Computed values

amorphous-phase InGaZnO4, Ga atom (bonded to 4 O; 3.76 Å from the defect) at an O vacancy holding two H (charge 0; as two H on metals; the missing O was bonded to 1 Ga and 2 Zn; nearest metals Zn at 1.5 Å, Zn at 2.7 Å, Zn at 2.8 Å, Zn at 3.5 Å and Ga at 3.5 Å) by r2SCAN meta-GGA (remark: such values missed their lab check; a learned potential made the glass; the structure isn't a minimum in HSE06; includes a lasting rearrangement of the glass) -> C_Q(⁷¹Ga) 7.2 MHz, η (EFG) 0.69